Relaxed structures from a DFT study of one Ne atom on free-standing monolayer 1H-MoSe2 with one Se vacancy in the upper face

They can include metastable forms, forms that only their symmetry keeps from distorting, and reference structures, such as a clean host or a free molecule. Many lattices were held, and may come from another functional. Learned potentials proposed many of the starting structures, and made any amorphous part.

A sheet (27 Mo, 1 Ne and 53 Se atoms), relaxed in r2SCAN+rVV10:
81
Lattice="14.8841 8.5933 0 -14.8841 8.5933 0 0 0 17" pbc="T T F"
Se 0 0 5.806
Se -1.668 2.842 5.919
Se 1.668 2.842 5.919
Se -11.588 8.616 5.919
Se 11.588 8.616 5.919
Se -1.628 14.321 5.919
Se 1.628 14.321 5.919
Se -4.965 2.866 5.977
Se 4.965 2.866 5.977
Se -9.923 5.729 5.969
Se -6.615 5.731 5.99
Se -3.31 5.723 5.984
Se 0 5.728 5.968
Se 3.31 5.723 5.984
Se 6.616 5.731 5.99
Se 9.924 5.729 5.969
Se -8.272 8.598 5.984
Se -4.961 8.593 5.999
Se -1.655 8.592 5.991
Se 1.656 8.592 5.991
Se 4.961 8.593 5.999
Se 8.272 8.598 5.984
Se -6.613 11.457 5.991
Se -3.301 11.458 5.984
Se 0 11.453 5.978
Se 3.302 11.458 5.984
Se 6.613 11.457 5.991
Mo -1.569 0.906 7.52
Mo 1.569 0.906 7.52
Mo 0 15.374 7.52
Mo -6.614 3.818 7.646
Mo -3.295 3.795 7.625
Mo 0 3.772 7.582
Mo 3.295 3.795 7.625
Mo 6.614 3.818 7.646
Mo -11.618 6.707 7.582
Mo -8.281 6.688 7.639
Mo -1.652 6.671 7.639
Mo 1.652 6.671 7.639
Mo 8.281 6.688 7.639
Mo 11.618 6.707 7.582
Mo -9.95 9.549 7.625
Mo 0 9.549 7.646
Mo 9.951 9.549 7.625
Mo -4.951 12.42 7.639
Mo -1.639 12.436 7.625
Mo 1.639 12.436 7.625
Mo 4.951 12.42 7.639
Mo -4.959 6.677 7.651
Mo 4.959 6.677 7.651
Mo -6.622 9.549 7.651
Mo 6.622 9.549 7.652
Mo -3.303 9.553 7.652
Mo 3.303 9.554 7.652
Se -1.596 2.759 9.237
Se 1.596 2.759 9.236
Se -11.697 8.596 9.237
Se 11.697 8.596 9.237
Se -1.591 14.425 9.237
Se 1.591 14.425 9.237
Se -4.943 2.854 9.293
Se 4.944 2.854 9.293
Se -6.626 5.73 9.304
Se -3.294 5.699 9.298
Se 0 5.673 9.272
Se 3.294 5.699 9.298
Se 6.626 5.73 9.304
Se -9.971 5.756 9.272
Se 9.971 5.756 9.272
Se -8.301 8.596 9.297
Se -4.961 8.593 9.309
Se -1.65 8.583 9.304
Se 1.65 8.583 9.304
Se 4.961 8.593 9.309
Se 8.301 8.596 9.298
Se -6.609 11.466 9.304
Se -3.288 11.484 9.298
Se 0 11.478 9.294
Se 3.289 11.484 9.298
Se 6.609 11.466 9.304
Ne 0.006 0.03 11.194

A sheet (27 Mo, 1 Ne and 53 Se atoms), relaxed in r2SCAN+rVV10:
81
Lattice="14.8841 8.5933 0 -14.8841 8.5933 0 0 0 17" pbc="T T F"
Se -0.001 0.001 5.774
Se -1.669 2.843 5.887
Se 1.667 2.843 5.888
Se -4.966 2.868 5.946
Se 4.964 2.868 5.945
Se -9.925 5.73 5.936
Se -0.001 5.729 5.937
Se 9.923 5.73 5.936
Se -11.59 8.617 5.888
Se 11.588 8.618 5.887
Se -0.001 11.454 5.945
Se -1.629 14.322 5.887
Se 1.626 14.322 5.887
Se -6.617 5.732 5.958
Se -3.312 5.724 5.952
Se 3.309 5.724 5.952
Se 6.614 5.732 5.958
Se -8.273 8.599 5.952
Se -4.963 8.594 5.966
Se -1.657 8.592 5.958
Se 1.654 8.592 5.958
Se 4.96 8.594 5.966
Se 8.271 8.599 5.952
Se -6.614 11.458 5.958
Se -3.303 11.459 5.952
Se 3.3 11.459 5.952
Se 6.612 11.458 5.958
Mo -1.57 0.907 7.489
Mo 1.568 0.907 7.489
Mo -0.001 15.375 7.489
Mo -6.615 3.819 7.613
Mo -3.296 3.796 7.593
Mo -0.001 3.772 7.551
Mo 3.293 3.796 7.593
Mo 6.613 3.819 7.613
Mo -11.619 6.708 7.55
Mo -8.282 6.69 7.607
Mo -4.96 6.678 7.619
Mo -1.653 6.671 7.607
Mo 1.651 6.671 7.607
Mo 4.958 6.678 7.619
Mo 8.28 6.69 7.607
Mo 11.617 6.708 7.55
Mo -9.951 9.55 7.593
Mo 6.621 9.55 7.619
Mo 9.949 9.55 7.593
Mo -6.624 9.55 7.619
Mo -3.304 9.555 7.619
Mo -0.001 9.55 7.614
Mo 3.302 9.555 7.619
Mo -4.952 12.421 7.607
Mo -1.641 12.437 7.593
Mo 1.638 12.437 7.593
Mo 4.95 12.421 7.607
Se -1.597 2.76 9.205
Se 1.595 2.76 9.205
Se -0.001 5.674 9.24
Se -9.972 5.757 9.24
Se 9.97 5.757 9.24
Se -11.698 8.597 9.205
Se 11.695 8.597 9.205
Se -1.592 14.425 9.205
Se 1.59 14.425 9.205
Se -4.945 2.855 9.261
Se 4.943 2.855 9.261
Se -6.627 5.731 9.271
Se -3.296 5.7 9.266
Se 3.293 5.7 9.266
Se 6.625 5.731 9.271
Se -8.302 8.598 9.266
Se -4.963 8.594 9.276
Se -1.651 8.584 9.271
Se 1.649 8.584 9.271
Se 4.96 8.594 9.276
Se 8.3 8.598 9.266
Se -6.61 11.467 9.271
Se -3.29 11.485 9.266
Se -0.001 11.479 9.261
Se 3.287 11.485 9.266
Se 6.607 11.467 9.271
Ne 0.014 17.166 11.226

A sheet (27 Mo, 1 Ne and 53 Se atoms), relaxed in r2SCAN+rVV10:
81
Lattice="14.8841 8.5933 0 -14.8841 8.5933 0 0 0 17" pbc="T T F"
Se 1.707 2.885 6.03
Se -1.551 3.074 5.992
Se -3.268 5.907 5.983
Se 11.446 8.4 5.992
Se 8.134 8.47 5.983
Se -1.645 14.266 6.03
Se -4.764 2.751 6.123
Se -9.923 5.729 6.088
Se -6.568 5.685 6.068
Se 3.327 5.723 6.076
Se 6.581 5.658 6.064
Se 0.056 5.82 6.056
Se -11.61 8.62 6.079
Se -8.256 8.553 6.066
Se -4.956 8.613 6.075
Se 1.689 8.623 6.066
Se 4.946 8.579 6.075
Se -1.609 8.659 6.064
Se -9.906 11.409 6.086
Se -6.624 11.412 6.066
Se -3.293 11.444 6.077
Se 6.677 11.438 6.068
Se 0.051 11.467 6.086
Se 3.349 11.466 6.066
Se -5.012 14.228 6.056
Se 1.614 14.337 6.079
Se -0.53 0.306 7.407
Mo -2.791 1.611 7.641
Mo 1.71 1.067 7.74
Mo -6.525 3.767 7.709
Mo 3.335 3.807 7.736
Mo 0.15 3.92 7.708
Mo -3.16 4.139 7.697
Mo 8.212 6.615 7.724
Mo -11.61 6.703 7.73
Mo -8.231 6.653 7.727
Mo -4.93 6.701 7.723
Mo 1.691 6.73 7.733
Mo 4.968 6.659 7.734
Mo -1.623 6.767 7.724
Mo 9.72 9.26 7.698
Mo -9.898 9.497 7.743
Mo -6.622 9.524 7.735
Mo 6.616 9.512 7.723
Mo -3.284 9.554 7.734
Mo 0.045 9.57 7.738
Mo 3.325 9.566 7.735
Mo -8.266 12.362 7.738
Mo -4.983 12.357 7.734
Mo -1.629 12.395 7.736
Mo 1.71 12.416 7.743
Mo 5.007 12.394 7.727
Mo -3.319 15.096 7.708
Mo -0.069 15.172 7.74
Se -4.752 2.744 9.257
Se 1.69 2.891 9.423
Se -1.553 2.981 9.353
Se -9.92 5.727 9.367
Se -6.561 5.67 9.37
Se 3.327 5.726 9.393
Se 6.59 5.667 9.401
Se 0.044 5.796 9.389
Se -3.265 5.876 9.448
Se 11.526 8.448 9.354
Se -8.249 8.543 9.402
Se 8.163 8.483 9.448
Se -11.604 8.601 9.396
Se -4.954 8.6 9.387
Se -1.613 8.646 9.401
Se 1.69 8.618 9.407
Se 4.959 8.583 9.387
Se -9.906 11.412 9.393
Se -6.619 11.414 9.407
Se -3.296 11.442 9.393
Se 6.693 11.44 9.37
Se 0.048 11.466 9.393
Se 3.361 11.465 9.402
Se -4.998 14.251 9.389
Se -1.659 14.277 9.424
Se 1.634 14.342 9.396
Ne -0.242 0.147 11.017

A sheet (27 Mo, 1 Ne and 53 Se atoms), relaxed in r2SCAN+rVV10:
81
Lattice="14.8841 8.5933 0 -14.8841 8.5933 0 0 0 17" pbc="T T F"
Ne 12.909 9.687 5.266
Se 0 0 8.232
Se -1.667 2.844 8.343
Se 1.668 2.843 8.345
Se -11.589 8.617 8.346
Se 11.588 8.616 8.345
Se -1.628 14.322 8.345
Se 1.627 14.322 8.346
Se -4.965 2.867 8.401
Se 4.965 2.867 8.403
Se -9.924 5.73 8.393
Se -6.616 5.732 8.415
Se -3.31 5.725 8.407
Se 0 5.729 8.393
Se 3.311 5.724 8.409
Se 6.616 5.732 8.416
Se 9.924 5.73 8.393
Se -8.272 8.599 8.408
Se -4.961 8.595 8.423
Se -1.655 8.593 8.415
Se 1.656 8.593 8.416
Se 4.961 8.594 8.424
Se 8.271 8.599 8.408
Se -6.613 11.458 8.416
Se -3.302 11.459 8.409
Se 0 11.455 8.403
Se 3.302 11.458 8.409
Se 6.613 11.458 8.415
Mo -1.57 0.907 9.946
Mo 1.569 0.908 9.947
Mo -0.001 15.375 9.947
Mo -3.294 3.796 10.047
Mo 0 3.773 10.007
Mo -11.617 6.707 10.008
Mo 11.617 6.708 10.008
Mo 9.949 9.549 10.049
Mo -6.614 3.819 10.069
Mo 3.294 3.797 10.05
Mo 6.614 3.819 10.071
Mo -8.281 6.69 10.064
Mo -4.959 6.678 10.075
Mo -1.652 6.671 10.063
Mo 1.652 6.671 10.064
Mo 4.959 6.678 10.077
Mo 8.281 6.69 10.064
Mo -9.95 9.549 10.05
Mo -6.623 9.55 10.076
Mo -3.303 9.555 10.076
Mo 0 9.55 10.071
Mo 3.303 9.555 10.077
Mo 6.622 9.55 10.076
Mo -4.951 12.421 10.064
Mo -1.64 12.437 10.05
Mo 1.64 12.437 10.05
Mo 4.951 12.421 10.064
Se -1.597 2.761 11.661
Se 1.596 2.761 11.662
Se -4.943 2.855 11.716
Se 4.944 2.855 11.718
Se -6.625 5.731 11.727
Se -3.295 5.7 11.721
Se 0 5.675 11.697
Se 3.294 5.7 11.723
Se 6.626 5.731 11.728
Se -9.97 5.757 11.698
Se 9.97 5.757 11.698
Se -11.696 8.597 11.662
Se -8.301 8.597 11.723
Se -4.961 8.594 11.733
Se -1.65 8.584 11.728
Se 1.65 8.584 11.729
Se 4.962 8.594 11.734
Se 8.301 8.598 11.723
Se 11.695 8.597 11.661
Se -6.608 11.467 11.728
Se -3.289 11.484 11.723
Se 0 11.479 11.718
Se 3.289 11.485 11.723
Se 6.609 11.467 11.728
Se -1.592 14.425 11.662
Se 1.592 14.425 11.662
